{"compound": "VW4CrN6", "space_group": "P3m1", "method": "DFT (PBEsol)", "lattice constant a [angstrom]": 2.803, "unit cell dimension c [angstrom]": 16.67}